DFT results

At the HSE06 level, a C atom (bonded to 1 H at 1.10 Å and 3 Si at 1.85 to 1.86 Å; bonded to the added H; 0.7 Å into the 4H-SiC from the interface) at a Si vacancy with added 2 H (charge -1; spin moment 1 μB; 2.1 Å into the 4H-SiC from the interface) in a stack of 4H-SiC(112̄0)/SiO₂ interface structure (remark: one small model of the interface) shows a ground-state intrinsic atomic orbital (IAO) charge on the carbon atom of -1.10 e.